Calculated properties

* C10H10Cl2 [P21]: r²SCAN+rVV10 number of 2p electrons per carbon atom in filled states 3.1, number of 1s electrons per hydrogen atom in filled states 0.7, centroid of the occupied H 1s PDOS (E_VBM = 0) -5.06 eV, number of 3p electrons per chlorine atom in filled states 5.2, centroid of the occupied Cl 3p PDOS (E_VBM = 0) -2.44 eV
* K2PaF6 [P-62m]: DFT-r2SCAN number of 3p electrons per potassium atom in filled states 6.0, centroid of the occupied K 3p PDOS (E_VBM = 0) -14.20 eV, number of 6d electrons per protactinium atom in filled states 1.1, centroid of the occupied Pa 6d PDOS (E_VBM = 0) -7.40 eV, number of 5f electrons per protactinium atom in filled states 1.6, centroid of the occupied Pa 5f PDOS (E_VBM = 0) -2.44 eV
* silver tetrafluoroaurate [Fddd]: DFT-r2SCAN number of 4d electrons per silver atom in filled states 9.9, centroid of the occupied Ag 4d PDOS (E_VBM = 0) -0.59 eV, number of 5d electrons per gold atom in filled states 8.7, centroid of the occupied Au 5d PDOS (E_VBM = 0) -3.55 eV, number of 2p electrons per fluorine atom in filled states 5.6, centroid of the occupied F 2p PDOS (E_VBM = 0) -4.06 eV
* CoEr6Br10 [P-1]: r²SCAN+rVV10 number of 5d electrons per erbium atom in filled states 1.9, centroid of the occupied Er 5d PDOS (E_VBM = 0) -3.11 eV, number of 3d electrons per cobalt atom in filled states 7.8, centroid of the occupied Co 3d PDOS (E_VBM = 0) -1.93 eV, number of 4p electrons per bromine atom in filled states 5.3, centroid of the occupied Br 4p PDOS (E_VBM = 0) -5.00 eV
* metatelluric acid [P21/c]: r²SCAN+rVV10 number of 1s electrons per hydrogen atom in filled states 0.3, centroid of the occupied H 1s PDOS (E_VBM = 0) -6.05 eV, number of 5s electrons per tellurium atom in filled states 0.7, centroid of the occupied Te 5s PDOS (E_VBM = 0) -10.27 eV, number of 5p electrons per tellurium atom in filled states 1.3, centroid of the occupied Te 5p PDOS (E_VBM = 0) -5.98 eV
* NiAu2(NH3)2(CN)4 [C2/c]: r²SCAN+rVV10 number of 3d electrons per nickel atom in filled states 8.2, centroid of the occupied Ni 3d PDOS (E_VBM = 0) -2.30 eV, number of 5d electrons per gold atom in filled states 9.5, centroid of the occupied Au 5d PDOS (E_VBM = 0) -3.75 eV, number of 2p electrons per carbon atom in filled states 2.6, centroid of the occupied C 2p PDOS (E_VBM = 0) -4.88 eV
* PtCoNd2O6 [P21/c]: r²SCAN+U number of 5d electrons per neodymium atom in filled states 1.2, centroid of the occupied Nd 5d PDOS (E_VBM = 0) -3.68 eV, number of 3d electrons per cobalt atom in filled states 7.2, centroid of the occupied Co 3d PDOS (E_VBM = 0) -2.93 eV, number of 5d electrons per platinum atom in filled states 7.7, centroid of the occupied Pt 5d PDOS (E_VBM = 0) -3.77 eV
* Cs2CrCl5·4H2O [C2/c]: r²SCAN+U number of 1s electrons per hydrogen atom in filled states 0.4, centroid of the occupied H 1s PDOS (E_VBM = 0) -7.12 eV, number of 3p electrons per chlorine atom in filled states 5.7, centroid of the occupied Cl 3p PDOS (E_VBM = 0) -0.90 eV